Computed values

Task: estimate the DFT-HSE06 result for the (11-20) surface of Fe2Co in P-3m1 (7.9 Å film) (remark: doubtful: it includes the strain energy of another functional's geometry).
Answer: surface energy γ 2.4 J m-2

Q: What does DFT (LDA) give for Mo3CAs in Cmcm (remark: doubtful: it includes the strain energy of another functional's geometry)?
A: The formation energy is -0.1 eV/atom.

Task: estimate the DFT-r2SCAN result for Fr2WOCl5(100) surface in I4mm (10.7-Å-thick slab).
Answer: mean nearest-neighbor separation 2.518 angstrom, vertical distance between the film's topmost and bottommost nuclei 10.47 angstrom and minimum interatomic distance 1.703 angstrom

Q: What does DFT (LDA) give for Ti_W (site 3 of 5) in ordered WGe0.2Si1.8 in I4mm (doped with 20% titanium)?
A: The DOS within ~0.4 eV of E_F is 0.221 states/eV per atom.

Q: What does DFT-PBEsol give for neutral V_Sb (8-fold site) in RbMg4Sb3 in R-3m (32-atom host supercell) (remark: doubtful)?
A: The M_tot per cell is 1 Bohr magnetons.

Task: estimate the DFT-HSE06 result for MgZn6O7 in R3m.
Answer: formation energy -1.7 eV/atom

Q: What does DFT-r2SCAN give for Pd2Te3(10-10) surface in P-3m1 (3.5-Å-thick slab)?
A: The DOS within ~0.2 eV of E_F is 0.251 states/eV per atom.

Q: What does MACE-MPA-0+D3(BJ) (machine-learned potential) give for Ti4Fe3RuAl8 in P-43m?
A: The transverse elastic wave velocity in the polycrystal is 3.160 km/s and the elastic-constant Debye temperature T_D is 444.9 K.

Task: estimate the DFT-r2SCAN result for IrPtSi in P4/nmm.
Answer: mean atomic volume 15 Å³/atom

Q: What does DFT-HSE06 give for a (001) film of HfIn2 (about 13 Å thick)?
A: The DOS within ~0.2 eV of E_F is 0.320 states/eV per atom.

Q: What does DFT-HSE06 give for neutral As_Sb (site 4 of 4) in In5AlAs2Sb4 in P1 (36-site supercell, all Δμ = 0 relative to the elemental phases) (remark: doubtful: it includes the strain energy of another functional's geometry)?
A: The defect formation energy is -0.3 eV.

Task: estimate the DFT-HSE06 result for Si_In in HfPdAgIn in F-43m (1 of 8 replaced).
Answer: substitution energy 0.5 eV

Task: estimate the AM05 result for Ca_Rb in RbKAuSb in P21/m (1 of 8 replaced) (remark: doubtful: it includes the strain energy of another functional's geometry).
Answer: substitution energy 0.5 eV

Task: estimate the DFT-r2SCAN result for Al substituting for In (4-fold site) in Ba2In2O5 in Ima2 (1 in 8).
Answer: lattice parameter a 16.37 angstrom, unit-cell parameter b 6.155 angstrom, lattice parameter c 5.981 angstrom, ⟨d⟩ from the doped site to its 4 NNs 1.794 angstrom and relative variation of the volume per atom -1.987 %

Q: What does r2SCAN+rVV10 give for a neutral Cr-on-Ru antisite (site 1 of 5) in CrRu5 in Cm (36-atom cell)?
A: The DOS within ~0.4 eV of E_F is 0.893 states/eV per atom.

Q: What does DFT-r2SCAN give for Ru2Co3Ni2 in Cm?
A: The DOS within ~0.2 eV of E_F is 0.947 states/eV per atom, the spin polarisation of the electronic states near the Fermi level is -30.92 % and the largest local spin magnetic moment μ_spin is 2.087 Bohr magnetons.

Q: What does PET-OMAD-S (machine-learned potential) give for LiSnBr3(11-20) surface in R3c (10.8-Å-thick slab)?
A: The surface energy γ is 0.2 J m-2.

Task: estimate the rMS-RPBEl result for Hf substituting for W (site 1 of 2) in W2Ru3Ir3 in P-6m2 (1 in 6) (remark: doubtful: it includes the strain energy of another functional's geometry).
Answer: substitution energy -0.7 eV

Task: estimate the DFT-HSE06 result for Bi_Ti (11-fold site) in omega-phase Ti (1 of 36 replaced).
Answer: substitution energy 0.3 eV

Task: estimate the HISS result for Pd_Pt in RhPt3Al4 in R3 (1 of 12 replaced).
Answer: DOS within ~0.4 eV of E_F 0.347 states/eV per atom

Q: What does DFT-PBEsol give for Ag_Mg in Ba2MgGa7 in P-4m2 (1 of 4 replaced)?
A: The substitution energy is 0.1 eV.

Task: estimate the DFT-PBEsol result for SrMg2Pt(11-20) surface in R3m (13.8-Å-thick slab).
Answer: calculated band gap E_g 0.0 eV

Task: estimate the rev-vdW-DF2 result for a (100) surface slab of TaRuRhGe (thickness of about 8 Å, with substitution of the outermost Rh by Pt).
Answer: electron work function 5.0 eV

Q: What does DFT (LDA) give for BaRhGe3(100) surface in I4mm (9.0-Å-thick slab)?
A: The DOS within ~0.2 eV of E_F is 0.641 states/eV per atom.